{"compound": "Mo3Si", "space_group": "Pm-3n", "system": "Si on Mo's site", "method": "DFT-r2SCAN", "defect relaxation volume (128-site supercell) [Å³]": -1.3, "Bader charge on the Si antisite [e]": 0.07}
{"compound": "cubic carbon", "space_group": "Fd-3m, no. 227", "system": "cleavage on the (110) plane, bulk interplanar distance at the cut d = 1.26 Å", "method": "DFT-r2SCAN", "max. atomic magnetic moment (rigid opening displacement δ = 1.4 Å) [Bohr magnetons]": 0.32, "max. atomic magnetic moment (rigid opening displacement δ = 1.9 Å) [Bohr magnetons]": 0.40, "max. atomic magnetic moment (rigid opening displacement δ = 2.6 Å) [Bohr magnetons]": 0.42, "max. atomic magnetic moment (rigid opening displacement δ = 3.6 Å) [Bohr magnetons]": 0.42, "maximum local magnetic moment at large rigid separation [Bohr magnetons]": 0.43}
{"compound": "bare (111) face of Pt", "system": "one impact of a neutral 6.8 eV Xe atom, θi = 45° from the normal, impact parameters b1 = 0.88 Å and b2 = 1.29 Å (both top-layer Pt), Ts = 0 K, depth = 0 at the topmost host atom, negative above", "method": "r2SCAN molecular dynamics", "remark": "one trajectory, not a mean", "increase in potential energy at t = 1.3 fs [eV]": -0.07, "increase in potential energy at t = 24 fs [eV]": -0.11, "increase in potential energy at t = 44.4 fs [eV]": -0.11, "increase in potential energy at t = 64.8 fs [eV]": 0.06, "increase in potential energy at t = 85.8 fs [eV]": 0.62, "increase in potential energy at t = 108.5 fs [eV]": 2.34}
{"compound": "YMoC2", "space_group": "Pnma", "system": "r2SCAN structure, axes b < a < c", "method": "r2SCAN with spin–orbit coupling + Boltzmann transport with a constant mean free path", "remark": "the same calculation in r2SCAN missed its lab check; the mean Hall coefficient's sign depends on the scattering that is assumed", "normal Hall coefficient at 295 K (low field along a, negative for n-type conduction) [×10⁻¹⁰ m³/C]": 1.42, "normal Hall coefficient at 295 K (low field along b, negative for n-type conduction) [×10⁻¹⁰ m³/C]": -6.13, "low-field ordinary Hall coefficient RH at 295 K for B ∥ c [×10⁻¹⁰ m³/C]": 4.64, "directional mean of the ordinary Hall coefficient for ωcτ ≪ 1 at 295 K (RH < 0 for electrons) [×10⁻¹⁰ m³/C]": -0.024}
{"compound": "zincblende GeSi", "space_group": "F-43m, no. 216", "system": "vacancy on Ge's site, modeled as ordered, q = +2 defects at 1E20/cm³, no phonon scattering by electrons or holes", "method": "r2SCAN + T-matrix and Boltzmann transport", "remark": "this method missed its lab check on dopants that give free carriers; the real, disordered material conducts heat much less well; a lower structure may have been missed; this charge state may not be the stable one; rough, as an atom is too loosely held to be harmonic; sensitive to a small gap between the defect's levels", "lattice thermal conductivity κL at 300 K for a boundary mean free path of 20 nm [W/m·K]": 6.02, "lattice thermal conductivity κL at 300 K for a boundary mean free path of 100 nm [W/m·K]": 9.59, "lattice thermal conductivity κL at 300 K for a boundary mean free path of 1000 nm [W/m·K]": 13.6}
{"compound": "gaseous InMe(OH)", "system": "name: hydroxo(methyl)indium", "method": "binary-encounter-Bethe (BEB) theory on Hartree-Fock orbitals with an ωB97M-V threshold", "remark": "not checked against measurements", "electron-impact total ionization cross section (TICS) at 50 eV [Å²]": 8.29, "electron-impact total ionization cross section (TICS) at 70 eV [Å²]": 8.91, "electron-impact total ionization cross section (TICS) at 100 eV [Å²]": 8.83, "electron-impact total ionization cross section (TICS) at 200 eV [Å²]": 7.32, "electron-impact total ionization cross section (TICS) at 500 eV [Å²]": 4.52, "electron-impact total ionization cross section (TICS) at 1000 eV [Å²]": 2.81}
{"compound": "bare Mo(110) slab", "system": "bis(tert-butylimido)bis(dimethylamido)molybdenum adsorbed on a full inhibitor layer of 3-hexyne (bound by hexyne → C6H9* + ½ H2; 3.3 per nm²), less one molecule per cell,, 1.54 nm² periodic slab, gas held at 10 Pa", "method": "transition-state theory on r2SCAN+rVV10", "remark": "not checked against measurements; with estimated vibrations", "base-10 logarithm of the equilibrium fractional coverage of the intact adsorbate at 250 °C, without reactions": -7.6}
{"compound": "orthorhombic HfAu3", "space_group": "Pmmn, no. 59", "system": "r²SCAN meta-GGA geometry, axes labelled b, c, a from longest to shortest", "method": "PBEsol + Boltzmann transport with a constant mean free path", "remark": "the same calculation in r2SCAN missed its lab check; a component's sign depends on the scattering that is assumed; so anisotropic that a polycrystal's value can lie far from the mean", "normal Hall coefficient at 295 K (low field along a, negative for n-type conduction) [×10⁻¹⁰ m³/C]": -1.11, "normal Hall coefficient at 295 K (low field along b, negative for n-type conduction) [×10⁻¹⁰ m³/C]": 0.059, "low-field ordinary Hall coefficient RH at 295 K for B ∥ c [×10⁻¹⁰ m³/C]": 0.649, "directional mean of the ordinary Hall coefficient for ωcτ ≪ 1 at 295 K (RH < 0 for electrons) [×10⁻¹⁰ m³/C]": -0.134}
{"compound": "cubic silver", "space_group": "Fm-3m, no. 225", "system": "free-standing 1.51 nm diameter [110] nanowire, 30-atom repeat unit, axial transport at 300 K", "method": "DFT-r2SCAN", "remark": "not checked against measurements", "ballistic conductance Gb [G₀]": 22.4, "conductance per unit cross-section in the ballistic limit [×10¹⁵ S/m²]": 0.970, "conductance per unit cross section relative to bulk in the ballistic limit": 1.07, "electrical conductivity normalized to the bulk value for the same constant relaxation time": 0.952}
{"compound": "reaction Co(EtCp)2* + H* → Co(EtCp)* + EtCpH* on Si-terminated CoSi2(111)", "system": "EtCpH: 1-ethylcyclopentadiene", "method": "rev-vdW-DF2", "remark": "this method puts whole depositions too far uphill", "reaction energy relative to isolated adsorbed species, without coadsorbate interactions [eV]": -1.40}
{"compound": "amorphous SiOCN with 11% H (modelled as Si40O40N18C10H14)", "system": "reaction Si-O + HF → Si-F + H-O of one molecule with one Si-O bond, at one 1.65 Å bond picked for a low transition state, with the attacked Si bonded to 1 O, 2 N and 1 C, and the leaving O to 2 Si at an angle of 121° to the bond", "method": "transition-state theory on r2SCAN+rVV10", "remark": "not checked against measurements; the glass is a bond-switching model; the highest of 2 saddles; no tunnelling or back reaction", "log10 of the attempt frequency in s⁻¹ at 900 °C, including the zero-point energy factor": 12.0}
{"compound": "Si(nPr)(OMe)3 adsorbed on 4H-SiC(0001), with one OH on each top Si atom", "system": "adsorbed as the whole molecule, 0.56 per square nanometre", "method": "rev-vdW-DF2//r2SCAN+rVV10", "remark": "not checked against measurements; an idealized termination", "ΔE_ads (negative means binding) [eV]": -0.70}
{"compound": "GaAs", "space_group": "F-43m", "system": "ordered alloy with Be on 1 of 8 Ga sites, neutral Ga7BeAs8 cell of symmetry F-43m, in tension along [111], other stresses relaxed", "method": "RPBE", "remark": "not checked against measurements; earlier instabilities weren't tested", "ideal tensile strength (ITS, first local maximum in true stress) [GPa]": 9.32, "engineering strain at the peak of the tensile stress–strain curve [%]": 12.5, "Δσ_ideal/σ_ideal(pure host) [%]": -2.6}
{"compound": "C54 TiSi2(001) with one adsorbed S atom per cell", "system": "157 Å² surface cell, with a the shortest axis and c the longest", "method": "r2SCAN + Boltzmann transport", "remark": "this method missed its lab check on pure metals; the bare face reconstructs in this cell", "complement of the specularity parameter, 1 - p (0 for specular scattering)": 0.547, "excess resistivity × film thickness per surface, thick-film limit, mean over current directions [μΩ cm nm]": 8.99, "surface-scattering contribution to the resistivity–thickness product per surface, thick-film limit, current along [100] [μΩ cm nm]": 9.43, "surface-scattering contribution to the resistivity–thickness product per surface, thick-film limit, current along [010] [μΩ cm nm]": 8.55, "per-defect diffuse scattering cross section [Å²]": 44.7, "Δ(ρt) relative to the clean surface, per defect per nm² [μΩ cm nm]": 7.34}
{"compound": "amorphous InGaZnO_x (In/Ga/Zn molar ratio 1/3/2)", "system": "O atom (bonded to 1 In and 2 Ga; 3.01 Å from the defect) at an O vacancy (charge +2; the missing O was bonded to 1 In, 1 Ga and 2 Zn; nearest metals In at 2.4 Å, Zn at 2.5 Å, Zn at 2.8 Å, Ga at 3.0 Å and Ga at 3.3 Å)", "method": "LAK on r2SCAN geometries", "remark": "such values missed their lab check; a learned potential made the glass", "electric quadrupole coupling constant C_Q of the O-17 nucleus [MHz]": 4.06}
{"compound": "a-HfO2 with a surface OH coverage of 6.7 per nm²", "system": "reaction Ru(PhEt)(Et-chd) → Ru(PhEt)* + Et-chd (Ru(PhEt)(Et-chd) = (1-ethyl-1,4-cyclohexadiene)(ethylbenzene)ruthenium), 1.19 nm² periodic slab, gas held at 10 Pa", "method": "transition-state theory on HSE06-D3(BJ)//r2SCAN+rVV10", "remark": "r2SCAN+rVV10 missed its lab check on sticking probabilities; a higher saddle may lie on the way; a lower path may exist; a structure isn't fully relaxed; crowded by its periodic images; one patch of a glass that a learned potential made; the saddle may be that of another motion; with estimated vibrations", "log10(net TOF / s⁻¹) at 150 °C, without competing reactions": -18.0, "log10(net TOF / s⁻¹) at 250 °C, without competing reactions": -12.5, "log10(net TOF / s⁻¹) at 350 °C, without competing reactions": -10.7, "log10(net TOF / s⁻¹) at 450 °C, without competing reactions": -9.6}
{"compound": "amorphous indium-zinc oxide (1:3 In:Zn)", "system": "Zn atom (bonded to 5 O; 3.21 Å from the defect) at an O vacancy holding two H (charge 0; as two H on metals; the missing O was bonded to 1 In and 3 Zn; nearest metals Zn at 1.9 Å, Zn at 2.1 Å, Zn at 2.2 Å, In at 2.3 Å and Zn at 3.0 Å)", "method": "LAK on r2SCAN geometries", "remark": "such values missed their lab check; a learned potential made the glass", "zinc-67 quadrupolar coupling C_Q [MHz]": 21.7}
{"compound": "gas-phase reaction SiH3CH2CHCH2 → CH3CHCH2 + SiH2", "method": "r2SCAN-D4//PBE0-D3(BJ)", "remark": "not checked against measurements", "298 K enthalpy of reaction [kJ/mol]": 242.8}
{"compound": "gas-phase reaction SnH3(OEt) → SnH2(OEt) + H", "method": "ωB97M-V//PBE0-D3(BJ)", "reaction enthalpy for bond cleavage at 298 K [kJ/mol]": 309.0, "Gibbs free energy change of the reaction at 298 K and 1 bar [kJ/mol]": 273, "Gibbs free energy change of the reaction at 500 K and 1 bar [kJ/mol]": 248, "Gibbs free energy change of the reaction at 700 K and 1 bar [kJ/mol]": 222}
{"compound": "Si substituting for Sc at the Σ5 (210)[001] symmetric tilt grain boundary in L12 Al3Sc", "system": "solute coverage 0.89 atoms/nm²", "method": "LAK + Landauer transport", "remark": "the same calculation in r2SCAN missed its lab check on pure metals' clean boundaries; may not be converged", "additional specific resistance due to the solute [fΩ m²]": 0.31, "resistance-area product [fΩ m²]": 1.87, "1 − T̄ (T̄ = mean electron transmission probability) [%]": 51.8, "area-normalised Landauer conductance, G/A [×10¹⁵ S/m²]": 0.2771}
{"compound": "neutral Cs atom interacting with a neutral Lu atom in vacuum", "system": "lowest-energy electronic solution found, vs. two non-interacting atoms", "method": "scalar-relativistic Hartree-Fock", "remark": "not checked against measurements", "pair potential V(r) at r = 2.6 Å [eV]": 2.019, "pair potential V(r) at r = 2.8 Å [eV]": 1.082, "pair potential V(r) at r = 3 Å [eV]": 0.506, "pair potential V(r) at r = 3.25 Å [eV]": 0.083}
{"compound": "dissociation of adsorbed SiF into adsorbed F and Si on Ru(0001)", "method": "RPBE//rev-vdW-DF2", "energy barrier for the surface reaction from the adsorbed initial state [eV]": 1.88}
{"compound": "(0001)-oriented β-Si3N4 surface exposing 6.0 Si-H sites/nm² and 6.0 NH sites/nm²", "system": "reaction Si-H* + HfCl4 → Si-Cl* + HfHCl3, supercell area of 1.50 nm²", "method": "ωB97M-V//r2SCAN+rVV10", "remark": "r2SCAN+rVV10 missed its lab check on barriers", "activation barrier relative to the adsorbed state [eV]": 1.61, "ETS relative to the separated reactants [eV]": 0.87}
{"compound": "dissociation of adsorbed CHCHCHCHCHCH into adsorbed CHCHCHCHCHC and H on Ni(111)", "method": "r2SCAN+rVV10//rev-vdW-DF2", "remark": "not checked against measurements", "reaction energy relative to isolated adsorbed species, without coadsorbate interactions [eV]": 0.02}
{"compound": "monolayer GaSe-type GaTe on a polar monolayer of α-In2Se3", "system": "1×1 on 1×1 cells, the polar layer strained to fit, the polar layer's dipole away from GaSe-type GaTe, which lies on its sixfold side", "method": "HSE06 on r2SCAN+rVV10 geometries", "remark": "not checked against measurements", "calculated bandgap [eV]": 0.5}
{"compound": "polar orthorhombic (Pca21) HfO2 with Y on 6.25% of the cation sites and compensating vacancies on 1.56% of the O sites", "system": "stress-free, one quasi-random Hf30Y2O63 cell, uniform polarization reversal with the polar and spacer layers swapping roles", "method": "r2SCAN+rVV10", "mean anion displacement relative to the cations [Å]": 0.538, "effective anion charge averaged over the switching path [e]": -1.94}
{"compound": "hexagonal LuAuAl", "space_group": "P-62m, no. 189", "system": "structure optimized with r2SCAN", "method": "PBEsol + Boltzmann transport with a constant mean free path", "remark": "the same calculation in r2SCAN missed its lab check; so anisotropic that a polycrystal's value can lie far from the mean", "apparent charge-carrier density from the modulus of the mean Hall constant at 295 K [×10²² cm⁻³]": 1.36, "μH/λ at 295 K (mean free path λ in nm) [cm² V⁻¹ s⁻¹]": 2.78}
{"compound": "amorphous InGaZnO_x (In/Ga/Zn molar ratio 1/2/1)", "system": "O atom (bonded to 1 In and 2 Ga; 2.11 Å from the defect) at interstitial H (charge +1; as a hydroxyl; nearest metals Ga at 2.4 Å, Zn at 2.7 Å, In at 2.7 Å, Ga at 2.8 Å and In at 3.0 Å)", "method": "DFT-r2SCAN", "remark": "not checked against measurements; a learned potential made the glass; without the cell's charged background, about 0.2 eV higher per unit of positive charge; with the core hole its sign may differ", "initial-state O 1s core-level shift (CLS) from the mean O binding energy in the defect-free film [eV]": 0.79, "initial-state chemical shift of the O 1s XPS binding energy from the same atom's defect-free value [eV]": 0.34}
{"compound": "Pca2_1 HfO2 with 12.5 cat.% Al clustered on adjacent cation sites and compensating V_O on 3.12% of O sites", "system": "at zero stress, Hf28Al4O62 supercell without domain walls, tensor axes: 1 long axis, 3 along P (P = 0 in fluorite)", "method": "r2SCAN+rVV10", "clamped-ion piezoelectric stress constant e33 [C m⁻²]": 0.52, "ion-relaxation contribution to e33 [C m⁻²]": -2.02, "elastic constant C33 without internal-strain relaxation [GPa]": 446}
{"compound": "clean α-Al2O3(0001) surface", "system": "surface O atom (bonded to 2 Al, and to Mo of the adsorbate; 0.4 Å above the adsorbate-free surface's top heavy atom) beside reacted MoF6 (split into F4Mo (on Al and O) and 2 × F (on Al)), at a coverage of 0.73/nm²", "method": "HSE06 ΔSCF on r2SCAN+rVV10 geometries", "remark": "its lab check passed, but had no case like this; other products may be lower; less sure, as electrons probably drifted into a level that the hole pulls down", "O 1s BE (vs. E_vac of the adsorbate-free surface, one-point calibration to experiment) [eV]": 537.14, "O 1s core-level shift with respect to the substrate line [eV]": 1.90}
{"compound": "bare NiSi(010), in the setting Pnma, whose b is the shortest axis", "system": "surface Si atom (bonded to 4 Ni and Si, and to O of the adsorbate; 0.1 Å above the adsorbate-free surface's top heavy atom) beside adsorbed atomic O, coverage 0.89 per nm²", "method": "PBEsol ΔSCF on r2SCAN+rVV10 geometries", "remark": "its lab check passed, but had no case like this; the thin slab distorts; the surface is metastable, as it has a lower form; a bond of the surface opens", "silicon 2p3/2 electron binding energy below the Fermi level after calibration against a single experimental peak [eV]": 100.04, "Si 2p3/2 core-level shift with respect to the substrate line [eV]": 0.28}
{"compound": "low-density non-crystalline InGaZnO4 (mass density 5.53 g/cm³)", "system": "In atom (bonded to 6 O; 2.56 Å from the defect) at interstitial H (charge +1; as a hydroxyl; nearest metals Zn at 2.4 Å, Ga at 2.5 Å, Ga at 2.5 Å, In at 2.6 Å and In at 3.0 Å)", "method": "DFT-r2SCAN", "remark": "such values missed their lab check, which had only other elements; a learned potential made the glass", "¹¹⁵In C_Q [MHz]": 238, "asymmetry ηQ of the quadrupole coupling tensor": 0.78}